CrMnAl2 [P4mm] by vdW-DF => density of electronic states g(E) within roughly 0.2 eV on either side of the Fermi level 0.379 states/eV per atom, ⟨v_F⟩ 2.863 10⁵ m/s
CoAu5 [P4/mmm], (101) surface, 11.1 Å film by HSE12s (remark: doubtful: the cells may be in different spin or electronic states, so their differences needn't come from the stated change) => density of electronic states g(E) within roughly 0.2 eV on either side of the Fermi level 0.279 states/eV per atom, spin polarization around the Fermi energy -6.07 %, largest local magnetic moment (spin contribution) 2.588 μB
tetragonal TaIr2Ga [I4/mmm], (100)-oriented surface, slab thickness = 8.0 Å by LDA (remark: doubtful) => density of electronic states g(E) within roughly 0.2 eV on either side of the Fermi level 0.647 states/eV per atom
rhombohedral Sc4PtCu2Ga [R-3m], (10-10)-oriented surface, slab thickness = 4.0 Å by r2SCAN => density of electronic states g(E) within roughly 0.2 eV on either side of the Fermi level 1.021 states/eV per atom
WC-type ZrSe, (11-20)-oriented surface, slab thickness = 5.3 Å by r2SCAN => density of electronic states g(E) within roughly 0.2 eV on either side of the Fermi level 0.863 states/eV per atom
hexagonal ordered Zr2CTe0.5Se0.5 [P-6m2], (11-20)-oriented surface, slab thickness = 8.7 Å by PBEsol => density of electronic states g(E) within roughly 0.2 eV on either side of the Fermi level 0.538 states/eV per atom
Co3CuAl2 [P4mm], (110) surface, 5.9 Å film by HSE06 => density of electronic states g(E) within roughly 0.2 eV on either side of the Fermi level 0.209 states/eV per atom, spin polarization around the Fermi energy 36.47 %, largest local magnetic moment (spin contribution) 1.859 μB
cubic YAgCuIn [F-43m], (110)-oriented surface, slab thickness = 9.5 Å by WC => density of electronic states g(E) within roughly 0.2 eV on either side of the Fermi level 0.594 states/eV per atom
cubic NbMo [Pm-3m], (110)-oriented surface, slab thickness = 6.8 Å by r2SCAN => density of electronic states g(E) within roughly 0.2 eV on either side of the Fermi level 1.074 states/eV per atom
monoclinic Pt3Sn4 [C2/m], (001)-oriented surface, slab thickness = 5.4 Å by r2SCAN+SOC (remark: doubtful) => density of electronic states g(E) within roughly 0.2 eV on either side of the Fermi level 0.594 states/eV per atom
LuAu4 [I4/m], (110) surface, 14.1 Å film by WC => density of electronic states g(E) within roughly 0.2 eV on either side of the Fermi level 0.356 states/eV per atom
TaCu5, (101) thin film, thickness ≈ 10 Å, indexed as {301} in the underlying tetragonal cell by BEEF-vdW => density of electronic states g(E) within roughly 0.2 eV on either side of the Fermi level 0.451 states/eV per atom
tetragonal BaSc4Al5 [P4/mmm], (101)-oriented surface, slab thickness = 13.6 Å by BEEF-vdW => density of electronic states g(E) within roughly 0.2 eV on either side of the Fermi level 0.709 states/eV per atom
hexagonal LuIrAl [P-62m] by r2SCAN => density of electronic states g(E) within roughly 0.2 eV on either side of the Fermi level 0.559 states/eV per atom
tetragonal PtAuAgZn [P4mm], (110)-oriented surface, slab thickness = 4.1 Å by PBEsol (remark: doubtful) => density of electronic states g(E) within roughly 0.2 eV on either side of the Fermi level 0.539 states/eV per atom
Co4NiAl5 [P4/mmm] by HSEsol => density of electronic states g(E) within roughly 0.2 eV on either side of the Fermi level 0.287 states/eV per atom
monoclinic Sr4Mg3Zn2 [C2/m] by r2SCAN => density of electronic states g(E) within roughly 0.2 eV on either side of the Fermi level 0.757 states/eV per atom
orthorhombic Fe2C [Pbcm], (010)-oriented surface, slab thickness = 4.9 Å by PBEsol => density of electronic states g(E) within roughly 0.2 eV on either side of the Fermi level 0.874 states/eV per atom, spin polarization around the Fermi energy -22.80 %, largest local magnetic moment (spin contribution) 2.271 μB
rhombohedral Bi2SbTe [R-3m] by LDA (remark: doubtful: it relaxed to a cell whose proportions differ from the given one's by over 8%) => density of electronic states g(E) within roughly 0.2 eV on either side of the Fermi level 0.650 states/eV per atom, ⟨v_F⟩ 10.35 10⁵ m/s
monoclinic Hf2ZnSi [P2_1/m], (110)-oriented surface, slab thickness = 8.9 Å by HSE06 => density of electronic states g(E) within roughly 0.2 eV on either side of the Fermi level 0.461 states/eV per atom
HfZrMo, (100) thin film, thickness ≈ 8 Å, Sc substituted for the outermost Zr by HISS => density of electronic states g(E) within roughly 0.2 eV on either side of the Fermi level 0.773 states/eV per atom
TiSe [P-6m2], (11-20) surface, 11.8 Å film by optB86b-vdW => density of electronic states g(E) within roughly 0.2 eV on either side of the Fermi level 0.638 states/eV per atom
tetragonal AuAg2SiSe4 [I-42m], (100)-oriented surface, slab thickness = 8.7 Å by BEEF-vdW => density of electronic states g(E) within roughly 0.2 eV on either side of the Fermi level 0.391 states/eV per atom
orthorhombic CrRu3 [Imm2], (100)-oriented surface, slab thickness = 4.0 Å by PBEsol => density of electronic states g(E) within roughly 0.2 eV on either side of the Fermi level 1.442 states/eV per atom